Calculated properties

Within r²SCAN+D3(BJ), Se2S [C2] (+2.4% biaxial strain in the (010) plane, other dimensions held) is found to have a calculated band gap of 1.3 eV. HfZr2SSe5 [No. 156] was studied in DD-PBE0, where its calculated band gap equals 0.8 eV.